Computed values

When CaMgAu₂In₂ intermetallic (space group P-3m1) is calculated with GGA-PBEsol, the elastic stiffness constant C33 is 46.48 GPa, the elastic stiffness constant C44 is 18.03 GPa, the ν (Hill average) is 0.354, the longitudinal sound velocity v_l (polycrystalline) is 3.096 km/s, the polycrystalline shear wave velocity is 1.472 km/s and the Debye temperature from elastic wave velocities is 176.9 K.

We ran GGA-PBEsol on the lead germanide PbGe₅ (space group P3m1) and found that its elastic stiffness constant C33 is 100.3 GPa, its elastic stiffness constant C44 is 27.25 GPa, its ν (Hill average) is 0.277, its longitudinal sound velocity v_l (polycrystalline) is 3.902 km/s, its polycrystalline shear wave velocity is 2.166 km/s and its Debye temperature from elastic wave velocities is 243.5 K.

We ran GGA-PBEsol on CSi3 (space group P-3m1) and found that its elastic stiffness constant C33 is 315.2 GPa, its elastic stiffness constant C44 is 67.19 GPa, its ν (Hill average) is 0.258, its Vickers hardness H_V from an empirical formula is 9.609 GPa, its longitudinal sound velocity v_l (polycrystalline) is 8.414 km/s and its polycrystalline shear wave velocity is 4.806 km/s.

When Sc₂HfIn₃ intermetallic (space group P4/mmm) is calculated with GGA-PBEsol, the elastic stiffness constant C33 is 123.8 GPa, the elastic stiffness constant C44 is 69.13 GPa, the ħω_p (directional average) is 3.809 eV, the ħω_p,ab is 4.170 eV, the Drude plasma frequency for light polarized along c is 2.960 eV and the directionally averaged resistivity–mean free path product is 14.60 10⁻¹⁶ Ω m².

When the potassium aluminum selenide KAlSe₂ (space group I4/mcm) is calculated with GGA-PBEsol, the elastic stiffness constant C33 is 90.91 GPa, the elastic stiffness constant C44 is 15.16 GPa, the ν (Hill average) is 0.237, the longitudinal sound velocity v_l (polycrystalline) is 3.681 km/s, the polycrystalline shear wave velocity is 2.162 km/s and the Debye temperature from elastic wave velocities is 242.7 K.

We ran GGA-PBEsol on ScGa3Al2N6 (space group P-4m2) and found that its elastic stiffness constant C33 is 253.4 GPa, its elastic stiffness constant C44 is 85.00 GPa, its ν (Hill average) is 0.313, its longitudinal sound velocity v_l (polycrystalline) is 7.811 km/s, its polycrystalline shear wave velocity is 4.079 km/s and its Debye temperature from elastic wave velocities is 601.6 K.

We ran rVV10 on ordered Hf₀.₂Ti₀.₈S₀.₆Se₁.₄ (space group P3m1) and found that its elastic stiffness constant C33 is 40.26 GPa, its elastic stiffness constant C44 is 12.17 GPa and its ν (Hill average) is 0.246.

When Cs₂CdCl₂Br₂ (space group I4/mmm) is calculated with SOGGA, the elastic stiffness constant C33 is 31.44 GPa, the elastic stiffness constant C44 is 3.08 GPa, the ν (Hill average) is 0.330, the longitudinal sound velocity v_l (polycrystalline) is 2.563 km/s, the polycrystalline shear wave velocity is 1.291 km/s and the Debye temperature from elastic wave velocities is 132.6 K.

We ran HSE06 hybrid DFT on the copper cadmium arsenide CuCdAs (space group P6₃mc) and found that its elastic stiffness constant C33 is 96.39 GPa, its elastic stiffness constant C44 is 12.20 GPa, its ν (Hill average) is 0.337, its longitudinal sound velocity v_l (polycrystalline) is 3.796 km/s, its polycrystalline shear wave velocity is 1.883 km/s and its Debye temperature from elastic wave velocities is 227.9 K.

When BaCaOS (space group P6₃mc) is calculated with PBEsol+D3(BJ), the elastic stiffness constant C33 is 67.08 GPa, the elastic stiffness constant C44 is 25.81 GPa, the ν (Hill average) is 0.355, the longitudinal sound velocity v_l (polycrystalline) is 4.658 km/s, the polycrystalline shear wave velocity is 2.206 km/s and the Debye temperature from elastic wave velocities is 254.4 K.

When BeLi2Cl4 (space group I-42m) is calculated with HSE06 hybrid DFT, the elastic stiffness constant C33 is 28.31 GPa, the elastic stiffness constant C44 is 12.45 GPa, the ν (Hill average) is 0.304, the longitudinal sound velocity v_l (polycrystalline) is 4.076 km/s, the polycrystalline shear wave velocity is 2.161 km/s and the Debye temperature from elastic wave velocities is 256.5 K.

We ran GGA-PBEsol on Ba₃Sr₃As₄P₂ (space group P-62m) and found that its elastic stiffness constant C33 is 66.62 GPa, its elastic stiffness constant C44 is 27.24 GPa, its ν (Hill average) is 0.281, its longitudinal sound velocity v_l (polycrystalline) is 3.932 km/s, its polycrystalline shear wave velocity is 2.172 km/s and its Debye temperature from elastic wave velocities is 228.2 K.

When the zirconium ruthenium palladium silicide ZrRuPdSi₂ (space group I-4m2) is calculated with GGA-PBEsol, the elastic stiffness constant C33 is 339.5 GPa, the elastic stiffness constant C44 is 79.04 GPa, the ħω_p (directional average) is 4.857 eV, the ħω_p,ab is 4.208 eV, the Drude plasma frequency for light polarized along c is 5.948 eV and the directionally averaged resistivity–mean free path product is 12.39 10⁻¹⁶ Ω m².

When ordered SrW₀.₅Mo₀.₅O₄ (space group I-4) is calculated with GGA-PBEsol, the elastic stiffness constant C33 is 104.1 GPa, the elastic stiffness constant C44 is 32.62 GPa, the maximum zone-centre vibrational frequency of the computational cell is 915.5 cm^-1, the ν (Hill average) is 0.299, the longitudinal sound velocity v_l (polycrystalline) is 4.542 km/s and the polycrystalline shear wave velocity is 2.433 km/s.

When MgPt₆Sn intermetallic (space group P4/mmm) is calculated with GGA-PBEsol, the elastic stiffness constant C33 is 301.7 GPa, the elastic stiffness constant C44 is 101.3 GPa, the ν (Hill average) is 0.332, the longitudinal sound velocity v_l (polycrystalline) is 4.361 km/s, the polycrystalline shear wave velocity is 2.185 km/s and the Debye temperature from elastic wave velocities is 292.7 K.

We ran HSE06 hybrid DFT on LaPdSi (space group I41md) and found that its elastic stiffness constant C33 is 161.7 GPa, its elastic stiffness constant C44 is 27.39 GPa, its ν (Hill average) is 0.359, its longitudinal sound velocity v_l (polycrystalline) is 4.531 km/s, its polycrystalline shear wave velocity is 2.124 km/s and its Debye temperature from elastic wave velocities is 252.9 K.

When the potassium lanthanum silver iodide KLaAg₂I₆ (space group R3) is calculated with GGA-PBEsol, the elastic stiffness constant C33 is 28.99 GPa, the elastic stiffness constant C44 is 5.28 GPa, the ν (Hill average) is 0.405, the longitudinal sound velocity v_l (polycrystalline) is 2.395 km/s, the polycrystalline shear wave velocity is 0.958 km/s and the Debye temperature from elastic wave velocities is 96.65 K.

We ran GGA-PBEsol on the lithium silver lead fluoride LiAgPbF₆ (space group P312) and found that its elastic stiffness constant C33 is 43.53 GPa, its elastic stiffness constant C44 is 5.20 GPa, its ν (Hill average) is 0.427, its longitudinal sound velocity v_l (polycrystalline) is 2.659 km/s, its polycrystalline shear wave velocity is 0.949 km/s and its Debye temperature from elastic wave velocities is 132.3 K.

We ran GGA-PBEsol on otavite (cadmium carbonate) (3 GPa) and found that its elastic stiffness constant C33 is 111.0 GPa, its elastic stiffness constant C44 is 39.16 GPa, its ν (Hill average) is 0.358, its longitudinal sound velocity v_l (polycrystalline) is 5.698 km/s, its polycrystalline shear wave velocity is 2.677 km/s and its Debye temperature from elastic wave velocities is 401.5 K.

When the tantalum niobium nitride Ta₂NbN₃ (space group P-62c) is calculated with GGA-PBEsol, the elastic stiffness constant C33 is 687.1 GPa, the elastic stiffness constant C44 is 196.7 GPa, the ν (Hill average) is 0.251, the longitudinal sound velocity v_l (polycrystalline) is 6.844 km/s, the polycrystalline shear wave velocity is 3.945 km/s and the Debye temperature from elastic wave velocities is 582.4 K.

We ran GGA-PBEsol on Ca2CuB (space group R3m) and found that its elastic stiffness constant C33 is 47.73 GPa, its elastic stiffness constant C44 is 5.49 GPa, its ħω_p (directional average) is 3.518 eV, its ħω_p,ab is 4.055 eV, its Drude plasma frequency for light polarized along c is 2.059 eV and its directionally averaged resistivity–mean free path product is 18.68 10⁻¹⁶ Ω m².

We ran GGA-PBEsol on the scandium indium sulfide ScInS₂ (space group R-3m) and found that its elastic stiffness constant C33 is 111.7 GPa, its elastic stiffness constant C44 is 28.71 GPa, its ν (Hill average) is 0.257, its longitudinal sound velocity v_l (polycrystalline) is 4.742 km/s, its polycrystalline shear wave velocity is 2.712 km/s and its Debye temperature from elastic wave velocities is 322.3 K.

We ran GGA-PBEsol on CsTlZrF6 (space group P312) and found that its elastic stiffness constant C33 is 12.40 GPa, its elastic stiffness constant C44 is 6.66 GPa, its ν (Hill average) is 0.345, its longitudinal sound velocity v_l (polycrystalline) is 2.317 km/s, its polycrystalline shear wave velocity is 1.127 km/s and its Debye temperature from elastic wave velocities is 131.2 K.

We ran GGA-PBEsol on Ti2Nb3 (space group R-3m) and found that its elastic stiffness constant C33 is 195.4 GPa, its elastic stiffness constant C44 is 38.47 GPa, its ħω_p (directional average) is 5.179 eV, its ħω_p,ab is 5.361 eV, its Drude plasma frequency for light polarized along c is 4.794 eV and its directionally averaged resistivity–mean free path product is 7.026 10⁻¹⁶ Ω m².

When LaAuSb (space group P63mc) is calculated with GGA-PBEsol, the elastic stiffness constant C33 is 76.42 GPa, the elastic stiffness constant C44 is 37.52 GPa, the ħω_p (directional average) is 2.490 eV, the ħω_p,ab is 1.585 eV, the Drude plasma frequency for light polarized along c is 3.686 eV and the directionally averaged resistivity–mean free path product is 28.83 10⁻¹⁶ Ω m².

When CGe₇ (space group P3m1) is calculated with GGA-PBEsol, the elastic stiffness constant C33 is 189.0 GPa, the elastic stiffness constant C44 is 45.26 GPa, the ν (Hill average) is 0.239, the Vickers hardness H_V from an empirical formula is 7.414 GPa, the longitudinal sound velocity v_l (polycrystalline) is 5.157 km/s and the polycrystalline shear wave velocity is 3.019 km/s.

We ran GGA-PBEsol on Ca₂TeCl₂ (space group P-3m1) and found that its elastic stiffness constant C33 is 38.63 GPa, its elastic stiffness constant C44 is 30.57 GPa, its ν (Hill average) is 0.317, its longitudinal sound velocity v_l (polycrystalline) is 4.222 km/s, its polycrystalline shear wave velocity is 2.188 km/s and its Debye temperature from elastic wave velocities is 242.5 K.

When Ru3InSi2 (space group P4/mmm) is calculated with GGA-PBEsol, the elastic stiffness constant C33 is 316.4 GPa, the elastic stiffness constant C44 is 76.20 GPa, the ħω_p (directional average) is 5.532 eV, the ħω_p,ab is 5.856 eV, the Drude plasma frequency for light polarized along c is 4.818 eV and the directionally averaged resistivity–mean free path product is 11.00 10⁻¹⁶ Ω m².

When the hafnium tantalum bismuth phosphide Hf₃TaBi₂P₂ (space group P3m1) is calculated with GGA-PBEsol, the elastic stiffness constant C33 is 198.5 GPa, the elastic stiffness constant C44 is 109.9 GPa, the ν (Hill average) is 0.273, the longitudinal sound velocity v_l (polycrystalline) is 4.224 km/s, the polycrystalline shear wave velocity is 2.360 km/s and the Debye temperature from elastic wave velocities is 286.9 K.

We ran r2SCAN+D3(BJ) on HfPbSe₃Te (space group P3m1) and found that its elastic stiffness constant C33 is 31.31 GPa, its elastic stiffness constant C44 is 6.42 GPa and its ν (Hill average) is 0.284.

We ran GGA-PBEsol on BeCu₂GeSe₄ (space group I-42m) and found that its elastic stiffness constant C33 is 105.4 GPa, its elastic stiffness constant C44 is 44.61 GPa, its maximum zone-centre vibrational frequency of the computational cell is 502.5 cm^-1, its ν (Hill average) is 0.306, its longitudinal sound velocity v_l (polycrystalline) is 4.609 km/s and its polycrystalline shear wave velocity is 2.434 km/s.

We ran GGA-PBEsol on CaCu2P4 (space group I4/mmm) and found that its elastic stiffness constant C33 is 115.6 GPa, its elastic stiffness constant C44 is 14.36 GPa, its ν (Hill average) is 0.384, its longitudinal sound velocity v_l (polycrystalline) is 5.610 km/s, its polycrystalline shear wave velocity is 2.438 km/s and its Debye temperature from elastic wave velocities is 315.3 K.